Q: What does DFT (LDA) give for the (11-20) surface of TaWN2 (P3m1) (9.2 Å film) (remark: doubtful: it includes the strain energy of another functional's geometry)?
A: The E_surf is 1.62 J/m2.

Q: What does DFT-PBE give for GePb(110) (F-43m) (t_film = 9.1 Å) (remark: doubtful)?
A: The DOS within ~0.2 eV of EF is 0.177 states/eV per atom.

Task: estimate the DFT-PBEsol result for InN5Sc4 (Immm) (remark: doubtful).
Answer: ε∞ (isotropic average) 10.46 and directionally averaged long-wavelength refractive index 3.234

Task: estimate the DFT-PBE result for the (11-20) surface of CaCd2As2 (P-3m1) (4.5 Å film).
Answer: E_vac − E_CBM 3.65 eV

Q: What does DFT-PBEsol give for AlB2Fe2 MAB phase(100) (t_film = 7.2 Å)?
A: The work function φ is 4.93 eV.

Q: What does PBE+D3 give for the (010) surface of Bi2Sb2Se3Te3 (Cm) (8.4 Å film)?
A: The E_vac − E_CBM is 4.07 eV.

Task: estimate the DFT (LDA) result for CoRh (P-6m2).
Answer: magnetic moment per atom 1.14 Bohr magnetons per atom

Q: What does r2SCAN+D4 give for a sheet of In3Ga5Se8 (remark: doubtful: it includes the strain energy of another functional's geometry)?
A: The alloy formation energy referenced to the corresponding InSe and GaSe sheets is 17.19 meV per atom.

Task: estimate the DFT (LDA) result for AlGaN2(110) (P4/mmm) (t_film = 14.5 Å).
Answer: ionisation energy 4.67 eV

Task: estimate the DFT-r2SCAN result for a substitutional Bi impurity at the Te site (site 1 of 2) in Ge2SeSnTe2 (Cm) (sublattice concentration 1/8).
Answer: a-axis length 7.902 Å, b lattice parameter 4.165 Å, c-axis length 10.29 Å, average distance from the impurity site to the 6 nearest atoms 3.081 Å and per-atom volume change ΔV/V0 -0.582 %

Q: What does DFT-PBEsol give for a substitutional Ti impurity at the Hf site in 1T-HfSe2 (sublattice concentration 1/9)?
A: The calculated E_gap (HOMO-LUMO) is 0.076 eV.

Q: What does DFT-PBE give for Cs2PbSnBr6 (P4/mmm)?
A: The formation energy per atom is -1.38 eV atom⁻¹.